Simulation summary

Pt₃Au (No. 221) by EAM (force field) -> G_Hill 47.36 GPa, Young's modulus E in the Hill approximation 130.2 GPa, ΔE_mix vs. Fm3̄m Pt and Fm3̄m Au 65.53 meV/atom, Hill-averaged Poisson ratio 0.375, longitudinal sound velocity vl (polycrystalline) 3.429 km/s, transverse sound velocity vt of the polycrystalline aggregate 1.534 km/s
Hf₂CN (No. 166) by rev-vdW-DF2 -> D(E) averaged from about 0.4 eV below to about 0.4 eV above EF 0.213 states/eV per atom
TiW₂ (No. 69), (100) slab, thickness t = 9.5 Å by PBEsol (remark: doubtful: it includes the strain energy of another functional's geometry) -> specific surface energy 3.37 J m⁻²
rutile-type ZrO₂, neutral Oᵢ center, supercell size: 24 atoms by PBE -> displacement d_max of the most displaced host atom 0.586 Å
perovskite KMgF₃, Cu_{Mg} center, sublattice concentration 1/8 by PBEsol -> net spin magnetisation per cell 1 μB, maximum local spin moment 0.754 μB
ZnAl₂Se₄ (No. 82), neutral v_{Al} center (site 1 of 2), supercell size: 35 atoms by SCAN -> net spin magnetisation per cell 3 μB, maximum local spin moment 0.386 μB
sinoite (Si₂N₂O), neutral v_{Si} center, supercell size: 30 atoms by PBE -> net spin magnetisation per cell 4 μB, maximum local spin moment 0.353 μB
SrHg (No. 221), Ag_{Hg} center, sublattice concentration 1/16 by r2SCAN -> D(E) averaged from about 0.4 eV below to about 0.4 eV above EF 0.657 states/eV per atom
GeSiO4 (C2221), (110) surface, 15.0 Å film by LDA -> CBM depth below vacuum 4.72 eV
Sr₂ScVO₆ (No. 87) by LAK (remark: doubtful: it includes the strain energy of another functional's geometry) -> formation energy -3.30 eV/atom
SnGe₃Te₄ (No. 8), neutral v_{Sn} center, supercell size: 32 atoms by PBEsol -> average outward displacement of the defect's nearest neighbors -0.044 Å, displacement d_max of the most displaced host atom 0.356 Å
WSiC2 (P63mc) by PBE -> D(E) averaged from about 0.4 eV below to about 0.4 eV above EF 0.444 states/eV per atom
WMoS₃Se (No. 160), neutral W_{Se} center, supercell size: 24 atoms by rev-vdW-DF2 -> average outward displacement of the defect's nearest neighbors -0.086 Å, displacement d_max of the most displaced host atom 0.091 Å
Cu₅As₂O₁₀ (No. 2) by PBEsol -> net magnetic moment μ 0.18 μB per atom
GeBi₂Se₂Te₂, neutral v_{Bi} center (next to 3 Se and 3 Te) in a sheet, supercell size: 28 atoms by PBE -> thickness t measured between outermost atomic centres 10.76 Å, average outward displacement of the defect's nearest neighbors -0.001 Å, displacement d_max of the most displaced host atom 0.599 Å
Pb₂SnBr₂I₄ (No. 156), S_{Br} center (next to 3 Pb), sublattice concentration 1/8 by PBE+D3(BJ) -> ΔE_sub 2.25 eV
ZrPtSe₃Te (No. 156), neutral v_{Se} center (site 2 of 3), supercell size: 24 atoms by PBE+D3(BJ) -> D(E) averaged from about 0.4 eV below to about 0.4 eV above EF 0.311 states/eV per atom
TiTaAlC (No. 164), (101̄0) slab, thickness t = 10.7 Å by PET-OMat-S (machine-learned potential) -> specific surface energy 2.67 J m⁻²
CoNiCu (Imm2), (010) surface, 5.4 Å film by PBEsol -> net magnetic moment μ 0.82 μB per atom
β-MoGe2 (I4/mmm), (110) surface, 11.8 Å film by PBE -> average nearest-neighbor distance ⟨dNN⟩ 2.619 Å, film thickness measured between the outermost atomic centers 9.559 Å, closest atom–atom distance 2.569 Å
elpasolite Rb₂KGaF₆, Tl_{K} center, sublattice concentration 1/4 by MACE-MPA-0 (machine-learned potential) -> ΔE_sub 2.43 eV
PtPdSi₂ (No. 31), Ga_{Si} center (site 1 of 2), sublattice concentration 1/16 by optB88-vdW (remark: doubtful: it includes the strain energy of another functional's geometry) -> ΔE_sub -0.42 eV
AlCu (No. 166), (112̄0) slab, thickness t = 5.6 Å by PBE -> theoretical electronic band gap 0.00 eV; vs expt.: bulk AlCu (body-centered orthorhombic): band gap 0 eV (metallic, no gap)
Ta₅NbN₆ (No. 189), (101̄0) slab, thickness t = 4.5 Å by PBEsol -> specific surface energy 3.62 J m⁻²